First-principles data

1. slab model of the orthorhombic Pca21 Hf0.5Zr0.5O2 (101) surface (free-standing, 8 cation layers), polar axis c, Hf and Zr in alternate planes, at +3% biaxial strain, with 1 × (OH⁻ added on the positive face and H⁺ added on the negative face) per 39 Å² cell: one-shot HSE06 on r²SCAN+rVV10 orbitals and geometries (remark: not checked against measurements; sensitive to the arrangement of H) change in ionization potential relative to the bare film (from the bulk VBM, averaged over both surfaces) 0.24 eV
2. free-standing (-101) slab of monoclinic (P21/c) HfO2 with 8 cation layers, adsorbate density 3 HF/35 Å² on each face: one-shot HSE06 on r²SCAN+rVV10 orbitals and geometries (remark: not checked against measurements; sensitive to the arrangement of H) change in ionization potential relative to the bare film (from the bulk VBM, averaged over both surfaces) 0.97 eV